[r2SCAN on PBEsol geometries] VSi2 (space group P6222), randomly placed V vacancies, 3.2 per 100 lattice sites, or 10% of the V sites: density of states at the Fermi level = 0.39 states/(eV atom)
[ωB97X-D3(BJ)] gaseous TeI4⁺, doublet, rearranged, cation of: tellurium tetraiodide: Hirshfeld charge on the Te atom = 0.40 e, least positive Hirshfeld charge on one I atom = 0.14 e, most positive Hirshfeld charge on one I atom = 0.16 e, Hirshfeld spin population on the Te atom = 0.60, lowest Hirshfeld spin population on one I atom = 0.04, highest Hirshfeld spin population on one I atom = 0.16
[r2SCAN+rVV10] Ca-Hf co-doped wurtzite Al₀.₆₇Sc₀.₃₃N with 8.33% Ca and 8.33% Hf on the cation sites, zero stress, single Al₂₄Sc₁₆Hf₄Ca₄N₄₈ SQS, monodomain state (remark: not checked against measurements): elastic constant C11 = 266 GPa, elastic constant C12 = 153 GPa, elastic constant C13 = 133 GPa, elastic constant C33 = 149 GPa, elastic constant C44 = 100 GPa
[r²SCAN] low-density a-InGaZnO₄ model with ρ = 5.24 g·cm⁻³, O atom (bonded to 1 In and 2 Ga; 2.90 Å from the defect) at interstitial H (charge +1; as a hydroxyl; nearest metals Zn at 2.4 Å, In at 2.6 Å, In at 2.9 Å, In at 3.1 Å and Ga at 3.2 Å) (remark: such values missed their lab check; a learned potential made the glass): quadrupole coupling C_Q of ¹⁷O = 3.01 MHz, field-gradient asymmetry η = 0.82
[rev-vdW-DF2//r2SCAN+rVV10] clean Pt(111), reaction BuSH → C4H9S* + H* (by C-H scission; BuSH = butanethiol), surface cell area 1.07 nm² (remark: r2SCAN+rVV10 missed its lab check on barriers; its electronic state is in doubt): activation barrier (from the adsorbed state) = 0.92 eV, transition-state energy (relative to the separated reactants) = -0.75 eV
[rev-vdW-DF2] 5-layer stack of WSe2 in AbA CaC BcB CbC BcB stacking, stacking written from the bottom layer up, anion sites capitalized (remark: not checked against measurements): spacing between the facing atomic planes of layers 1 and 2 (from the bottom) = 3.186 Å, spacing between the facing atomic planes of layers 2 and 3 (from the bottom) = 3.187 Å, spacing between the facing atomic planes of layers 3 and 4 (from the bottom) = 3.179 Å, spacing between the facing atomic planes of layers 4 and 5 (from the bottom) = 3.178 Å
[ωB97X-D3(BJ)] gaseous TiCl2(OH)⁺, singlet, cation of: dichloro(hydroxo)titanium: zero-point energy = 0.432 eV, lowest harmonic wavenumber = 106 cm-1, highest harmonic wavenumber = 3816 cm-1
[r2SCAN + T-matrix and Boltzmann transport] diamond cubic Si (space group Fd-3m), interstitial Ti, charge +1, 3 unpaired electrons, no free-carrier scattering, 1e20 defects/cm³ (remark: this method missed its lab check on dopants that give free carriers; leaves out scattering by the defect's spin or reorientation): mean phonon-defect scattering rate from the force-constant change alone (1 THz) = 0.021 ns⁻¹, mean phonon-defect scattering rate from the force-constant change alone (1.5 THz) = 0.12 ns⁻¹, mean phonon-defect scattering rate from the force-constant change alone (2 THz) = 0.44 ns⁻¹, mean phonon-defect scattering rate from the force-constant change alone (3 THz) = 4.5 ns⁻¹, mean phonon-defect scattering rate from the force-constant change alone (4 THz) = 52 ns⁻¹, mean phonon-defect scattering rate from the force-constant change alone (6 THz) = 130 ns⁻¹
[r2SCAN+rVV10] glassy SiO₂ of low density, one Ar atom, lowest-energy interstitial site of one cell, centre 3.45 Å from the nearest pristine host atom, shortest contact with the host Ar···O 3.46 Å (remark: not checked against measurements; the glass is a bond-switching model): solution energy (from the free gas, negative if bound) = -0.26 eV, zero-point correction to the solution energy = 0.00 eV
[optB88-vdW//rev-vdW-DF2] decomposition of surface-bound SiBr to Br* and Si* on Si-terminated Mo₃Si (110) (remark: not checked against measurements): reaction energy (each species adsorbed separately) = -0.20 eV
[CCSD(T)//ωB97X-D3(BJ)] the gas-phase ion-pair formation e⁻ + SiFClI → SiFI⁺ + Cl⁻ + e⁻ (remark: not checked against measurements): thermochemical threshold energy at 0 K = 8.70 eV
[r2SCAN on an unrelaxed geometry taken from a crystal] gaseous Co(C8H12)(C9H7) (C8H12 has SMILES CC1=C(C)C(C)=C1C, C9H7 has SMILES c1cc[c-]2cccc2c1), from the crystal with space group P21, 2 formula units per primitive cell: energy of the S = 1 state relative to the S = 0 state = 176 kJ/mol, energy of the S = 2 state relative to the S = 0 state = 406 kJ/mol
[PBEsol on rescaled r2SCAN geometries] single Cl atom inserted into amorphous Ti₃₇Al₂₇C₃₆, in one cell, at the highest saddle of the easiest endless path, with nearby atoms Al 2.22, Al 2.26, Ti 2.35, Al 2.54 Å away, without zero-point energy (remark: not checked against measurements; for H in metallic glasses such barriers are mostly above the measured ones; a learned potential made the glass): activation energy of permeation (per atom, from Cl2 gas) = 1.68 eV
[r2SCAN+rVV10] nonpolar orthorhombic Pbcn polymorph of HfO₂ at an Mg cation fraction of 3.12% and a compensating O-vacancy site fraction of 1.56%, epitaxially strained to the (001) plane of the polar phase at -2% biaxial strain, in its own lowest-energy orientation, single Hf₃₁MgO₆₃ SQS: volume per cation site = 35.95 Å³, mean in-plane stress (positive if tensile) = -3.0 GPa
[HSE] interstitial molecular O₂ in amorphous In-Ga-Zn-O with In:Ga:Zn of 1:1:2, void-adjacent site where it sits as triplet O₂ in charge state 0, one O not bonded to any metal, the other bonded to Zn at 2.46 Å (remark: a learned potential made the glass; not checked against measurements, and a related check on crystals missed; one site in one model): effective correlation energy U = 0.05 eV
[r2SCAN on r2SCAN+rVV10 geometries] clean C54-TiSi₂(001), reacted XeF2 (split into Xe (on Ti) and 2 × F (on Ti)), θ = 0.64 nm⁻² (remark: the thin slab distorts; the surface is metastable, as it has a lower form; other products may be lower): work function with the adsorbate = 4.34 eV
[HSE] 4H-SiC (space group P63mc), Be on Si's site next to interstitial H, on the quasi-cubic site of Si, net spin 1 μB at charge 0 and 0 μB at charge -1, in a metastable form at charge -1 (remark: such energies were too low in their lab check): vertical emission energy if radiative (electron capture at charge 0) = 2.42 eV, vertical photoionization energy (hole release from charge 0) = 0.72 eV
[a mean-field microkinetic model on optB88-vdW//rev-vdW-DF2 (worse than guessing on published processes)] thermal ALD of RuAl on Al-terminated RuAl(100) from Ru(chd)(CO)3, then Al(N(CH3)2)3, then H2, doses: 10 Pa for 2 s then 100 Pa for 10 s then 100 Pa for 10 s, with 5 s purges, chd: 1,3-cyclohexadiene (remark: this model missed its lab check; growth from the precursor alone may be false; the model has no sink for the precursor's carbon, so any that stays limits growth; no growth of RuAl, with solid C favoured; that may be false, as this functional puts deposition too far uphill): net Al growth per cycle (100 °C) = 0.00 atoms/nm², net Ru growth per cycle (100 °C) = 0.00 atoms/nm²
[r²SCAN] vacancy-compensated La-doped ZrO₂ (monoclinic, P21/c) with 12.5% La on cation sites and 3.12% vacancies on O sites, epitaxially strained to the (111) plane of the polar phase at +2% biaxial strain, in its own lowest-energy orientation, single Zr₂₈La₄O₆₂ SQS (remark: not checked against measurements): mean static permittivity (at fixed strain) = 23.2, static permittivity normal to the film (at fixed strain, with its long axis at about 55° to the film's normal, its twofold axis at about 55° to the film's normal and the normal within its obtuse angle) = 23.2, mean optical permittivity = 4.86, lowest principal static permittivity (at fixed strain) = 20.4, middle principal static permittivity (at fixed strain) = 23.4, highest principal static permittivity (at fixed strain) = 25.7
[r²SCAN] amorphous oxide of In and Ga in the atomic ratio 3:1, O atom (bonded to 2 In and 1 Ga; to 3 In and 1 Ga without the defect; 2.82 Å from the defect) at an O vacancy holding one H (charge +1; as H on metal; the missing O was bonded to 1 In and 2 Ga; nearest metals Ga at 1.8 Å, Ga at 2.2 Å, In at 2.3 Å, In at 3.2 Å and Ga at 3.2 Å) (remark: such values missed their lab check; a learned potential made the glass): quadrupole coupling C_Q of ¹⁷O = -3.33 MHz, field-gradient asymmetry η = 0.39
[B2GP-PLYP-D3(BJ)//ωB97X-D3(BJ)] gas-phase DEA pathway of AlH₂(OH) with AlH₂⁻ as the ionic fragment and OH as the neutral fragment (remark: not checked against measurements): thermochemical threshold energy at 0 K = 4.60 eV
[harmonic transition-state theory on RPBE//rev-vdW-DF2] scission of SiHI* into SiI* and H* on Si-terminated MnP-type RhSi(011) (cell axes ordered b < a < c): log10 of the forward rate constant in s⁻¹ (200 °C) = 8.9, log10 of the forward rate constant in s⁻¹ (300 °C) = 9.5, log10 of the forward rate constant in s⁻¹ (400 °C) = 10.0, log10 of the backward rate constant in s⁻¹ (300 °C, per site at unit coverages) = 8.3
[optB88-vdW//r2SCAN+rVV10] OH-terminated amorphous HfO₂ (6.7 OH nm⁻²), reaction Ru(tmm)(CO)3 → Ru(tmm)(CO)2* + CO (Ru(tmm)(CO)3 = tricarbonyl(trimethylenemethane)ruthenium) at a full inhibitor layer of (dimethylamino)trimethylsilane (bound by SiMe3(NMe2) + H* → SiC3H9* + C2H7N; 2.5 per nm²), surface cell area 1.19 nm² (remark: not checked against measurements; one patch of a glass that a learned potential made): reaction energy (from the separated reactants to the adsorbed products) = 1.56 eV
[PBE0-D3(BJ)//ωB97X-D3(BJ)] NbF₅ + HCl → NbClF₄ + HF (gas-phase protonolysis) (remark: the same calculation in ωB97M-V missed its lab check on activation energies; the saddle lies below the separated products): activation enthalpy at 298 K (from separated reactants, singlet path) = 21.7 kJ/mol
[r2SCAN+rVV10] clean Ru(0001), reaction Ru(chd)(CO)3 → Ru(chd)(CO)2* + CO* (Ru(chd)(CO)3 = tricarbonyl(1,3-cyclohexadiene)ruthenium) at a full inhibitor layer of ethanol (bound by EtOH → C2H5O* + ½ H2; 5.7 per nm²), less one molecule per cell,, surface cell area 1.57 nm² (remark: the inhibitors move aside, over an unknown barrier): Bader charge of the reacting C atom at the transition state = 0.71 e
[PBEsol on r2SCAN geometries] dimolybdenum nitride (space group I4₁/amd, #141), gold substitutional on nitrogen (remark: not checked against measurements; the host's order may not be its lowest; the perfect host can distort, which makes this less sure): solution energy (against bulk Au and N2) = 7.53 eV
[r²SCAN] an extra Au atom in hydrogenated amorphous silicon, with 10% H, charge 0, mean over cells (remark: not checked against measurements; a learned potential made the glass; charge or spin leaves the guest in some cells; a saddle is unconfirmed; a lower path may be missing): barrier to migrate 10 Å from its lowest site = 1.80 eV
[rev-vdW-DF2] MoH(EtCp) adsorbed on Mo(110): shortest bond from adsorbate Mo to surface Mo = 2.41 Å, shortest bond from adsorbate C to surface Mo = 2.14 Å, shortest bond from adsorbate H to surface Mo = 1.88 Å, longest C-C bond length within the adsorbate = 1.52 Å, Mo-C bond length within the adsorbate = 2.46 Å, Mo-H bond length within the adsorbate = 1.89 Å
[ωB97M-V//r2SCAN+rVV10] amorphous Al2O3 with 7.2 OH per nm², reaction O-[C3H9Si]* + MoCp2H2 → O-MoH(C5H5)2* + [C3H9Si]H (MoCp2H2 = bis(cyclopentadienyl)dihydridomolybdenum) at a full inhibitor layer of (dimethylamino)trimethylsilane (bound by SiMe3(NMe2) + H* → SiC3H9* + C2H7N; 2.7 per nm²), 1.11 nm² cell (remark: not checked against measurements; one patch of a glass that a learned potential made; the slab has a lower form): reaction energy (from the separated reactants to the adsorbed products) = 1.03 eV, reaction energy (from the separated reactants to the separated products) = 1.54 eV
[transition-state theory on PBE0-D3(BJ)] gas-phase reaction TeHCl → Te + HCl (remark: not checked against measurements; the products need a change of spin): log10 of the high-pressure rate constant in s⁻¹ (200 °C) = -4.1, log10 of the high-pressure rate constant in s⁻¹ (300 °C) = -1.1, log10 of the high-pressure rate constant in s⁻¹ (400 °C) = 1.1
[optB88-vdW//rev-vdW-DF2] reaction Cu(Me-amd)* + O* → Cu(CH3NC(CH3)NCH2)* + OH* on Cu(111), Me-amd: N,N'-dimethylacetamidinate (remark: this method puts whole depositions too far uphill): reaction energy (each species adsorbed separately) = 0.13 eV
[ωB97M-V/SMD//B3LYP-D4] the first intermediate in the aqueous cleavage of the Ge-H bond of Ge(SiH3)2(OH)-H (a cluster model of SiGe) by OH⁻, 3 further explicit waters, etchant at 1 mol/L, associative path; at this point: adduct: Ge-H Wiberg bond order (bond to the leaving group) = 0.93, intrinsic atomic orbital charge on the central Ge = 0.50 e, intrinsic atomic orbital charge on the leaving H = -0.10 e